Calculated properties

formula & symmetry & functional & average DOS within approximately ±0.2 eV of the Fermi level [states/eV per atom] \\
\hline
Cd4 Pb1 Se1 Te4 & No. 139 & LDA & 0.380 \\